Formula & Symmetry & Theory & Heat of formation [eV atom⁻¹] & measured \\
\hline
ZrIrAl5 & P4/mmm, no. 123 & DFT-r2SCAN & -0.69 & - \\
VP (vanadium phosphide) & Fm-3m, no. 225 & r2SCAN+rVV10 & -0.62 & VP (P63/mmc): formation enthalpy -255.2 kJ/mol (298 K) \\
LiLaSb & F-43m, no. 216 & DFT-r2SCAN & -0.87 & - \\
RbBa2Pt & P3m1, no. 156 & r2SCAN+rVV10 & -0.47 & - \\
ordered BaHf0.5Zr0.5O3 & Fm-3m, no. 225 & DFT-r2SCAN & -3.64 & - \\
La3SbS3 & P213, no. 198 & r2SCAN+rVV10 & -2.19 & - \\
ZnGeO3 (zinc metagermanate) & C2/m, no. 12 & DFT-HSE06 & -1.56 & - \\
fcc lanthanum trihydride & - & DFT-PBE & -0.57 & - \\